InZnZr in P6_3/mmc
functional: DFT (r2SCAN)
volume: 19.4 Å³/atom

Li3CaRu2Ga6 in R3m
functional: hybrid DFT (HSE06)
density of states within about 0.4 eV of the Fermi level: 0.322 states/eV per atom
energy of mixing from Ca2RuGa3 and Li2RuGa3 in the R-3m structure: 5.485 meV/atom

MnNb5 in Cmmm
functional: DFT-PBEsol
elastic Debye temperature: 305.8 K

BBaFMgO3 in P-6
functional: r2SCAN+D3(BJ)-ATM
formation energy: -3.23 eV/atom

CdNa2Se4Sn in I-4
functional: DFT (r2SCAN)
remark: without LO-TO splitting
highest zone-center phonon: 235 cm-1

Al4O8Ti in C2/m
functional: DFT (LDA)
remark: doubtful: it includes the strain energy of another functional's geometry
formation energy: -3.35 eV/atom

As4Ga4HgTe in R3m
functional: hybrid DFT (HSE06)
formation energy: -0.37 eV/atom

AgAl2CuTe4 in I-42m
functional: optB88-vdW
volume: 29.5 Å³/atom

CaF2-type nickel disilicide, (110) plane strained biaxially by -2.25%
functional: PBEsol+DMFT
largest lasting moment of a d shell in the paramagnet: 0.028 μB
largest instantaneous moment of a d shell: 0.970 μB
mass enhancement of the quasiparticles: 1.057

Ba2MgCl6 in P-62m
functional: PBE0-1/3+SOC
calculated smallest direct gap: 6.176 eV
elastic constant C11: 59.18 GPa
elastic constant C12: 30.25 GPa
elastic constant C13: 27.22 GPa
elastic constant C33: 67.51 GPa
elastic constant C44: -32.47 GPa

LiCuSc2Se4 in I-42m, +3.6% shear strain between [100] and [001]
functional: DFT-PBEsol
energy relative to the unstrained cell: 1.084 meV/atom
shear stress: 0.397 GPa

FeNbV in Imma, (010) plane strained biaxially by +1.2%
functional: DFT (r2SCAN)
lowest optical phonon at the zone centre (negative if imaginary): 93.61 cm⁻¹

LaNiSi2 in R3m
functional: WC
volume: 18.4 Å³/atom

Na2PtS2 in Immm
functional: DFT-PBEsol
lowest optical phonon at the zone centre (negative if imaginary): 87.32 cm⁻¹
mean electronic relative permittivity: 6.640
long-wavelength refractive index (mean over directions): 2.577

CuNi2Ta in I-4m2
functional: DFT-PBEsol
volume: 12.3 Å³/atom

VB2 in R-3m, +0.8% uniaxial strain along [0001]
functional: DFT (r2SCAN)
lattice constant a: 2.928 Å
lattice constant c: 20.18 Å
density: 4.825 g/cm³
mean distance to the nearest neighbour: 1.874 Å
shortest distance from B to its first shell of neighbours: 1.691 Å
longest distance from B to its first shell of neighbours: 1.788 Å
experiment: unstrained VB2 (hexagonal, P6/mmm): density 5.1 g/cm³ (X-ray)

Al7Pt in Fm-3m
functional: RPA@r2SCAN
formation energy: -0.26 eV/atom

AuInLiSc in F-43m
functional: PET-MAD-S 1.6 (machine-learned potential)
lowest optical phonon at the zone centre (negative if imaginary): 122.2 cm⁻¹

Cu3AuAl4 in P4/mmm
functional: PET-OMat-S (machine-learned potential)
remark: doubtful: it relaxed to a cell whose proportions differ from the given one's by over 8%
lowest optical phonon at the zone centre (negative if imaginary): 11.77 cm⁻¹

N3ScW in R3c
functional: DFT (r2SCAN)
remark: without LO-TO splitting
highest zone-center phonon: 961 cm-1

CuMgPtSc in P4mm
functional: rSCAN
volume: 16.6 Å³/atom

Hf4InN2Zn in P-6m2
functional: TM
formation energy: -1.09 eV/atom

gold(III) phosphate (AuPO4) in C2/c
functional: PET-OMAD-S (machine-learned potential)
remark: doubtful: it relaxed to a cell whose proportions differ from the given one's by over 8%
volume: 14.6 Å³/atom

Al3Co4Ge in P4/mmm, (001) plane strained biaxially by -2%
functional: DFT (r2SCAN)
magnetic moment: 0.21 μB/atom